First-principles data

| Compound | Space group | System | Theory | Result |
|---|---|---|---|---|
| Cu₃GeO₅ | P2/m | - | DFT-r2SCAN | enthalpy of formation -1.1 eV/atom |
| Pd₅TlGe | P4/mmm | - | DFT-r2SCAN | rigidity modulus 49 GPa; Young modulus 132 GPa |
| Be4SiN4 | P2/m | - | DFT-r2SCAN | enthalpy of formation -1.0 eV/atom |
| InGaIrS₅ | Cm | no spin | r2SCAN+rVV10 | volume 20 Å³ per atom |
| Ni₂Sb₂Se₅ | P3m1 | - | r2SCAN+rVV10 | site magnetic moment (max.) 1.24 Bohr magnetons; μ0M 0.00 T; magnitude of the spin polarisation of the Fermi-level density of states 0.00 % |
| K2Cu3O4 | C2/m | - | r2SCANh | magnetic moment per atom 0.0 Bohr magnetons per atom |
| TiNbSe₂ | P6₃/mmc | double counting: fixed, bands: pbesol, kelvin: 600 | PBEsol+DMFT at 600 K with a fixed double counting, paramagnetic | theoretical paramagnetic-phase band gap from dynamical mean-field theory 0.0 eV; mass enhancement m*/m from DFT+DMFT 1.23; Sommerfeld coefficient γ per formula unit from DMFT 7.1 mJ/(mol K²); DMFT long-time local moment along one axis in the paramagnetic state, maximum over sites 0.23 Bohr magnetons; maximum DMFT instantaneous local moment √⟨m_z²⟩ 1.73 Bohr magnetons |
| chalcopyrite ZnGeAs₂ | - | (1 1 0) facet | DFT-r2SCAN | ionization potential (IP) 5.2 eV |